Simulation summary

According to HSE06, Mg₃Mn₃Se₂Te₄ (space group P3m1) has a largest local magnetic moment (spin contribution) of 4.549 μB. According to r²SCAN, ZrScNi₇ (space group Cm) has an electronic density of states near the Fermi level (within about 0.2 eV) of 0.840 states/eV per atom. According to PBEsol, NaGaGeO₄ (space group I-4) has a mean atomic volume of 14.3 A^3/atom. According to PBEsol+DMFT, Mn₂Fe₂PdNi₃ (space group C2/m) has a maximum PM-phase persistent d-shell moment of 3.273 μB and a largest instantaneous d-shell magnetic moment of 3.490 μB. At the PBEsol level, Pd2AgSn (space group Pmmm) shows a reflectance R at λ = 589 nm of 61.69 %, a refractive index at a wavelength of 589 nm of 2.409, an imaginary part of the refractive index at 589 nm of 3.678, a refractive index at a wavelength of 193 nm of 1.443 and an imaginary part of the refractive index at 193 nm of 1.749. At the PBEsol level, rock-salt sodium fluoride (space group Fm-3m) (+1.6% equibiaxial strain in (001), other strain components zero) shows a calculated direct band gap of 6.018 eV. Measurements on unstrained NaF (Fm-3m) find a band gap of 11.5 eV (approximate value). At the BEEF-vdW level, Sc₃Hf₃MnTeSe (space group P-6) (alternating spin-up and spin-down (10-10) planes) (remark: doubtful: it includes the strain energy of another functional's geometry) shows a ΔE vs. FM start of -38.79 meV per Mn atom. According to HSE06, SrNi₂SiGe (space group I4mm) has a bulk elastic modulus of 64 GPa.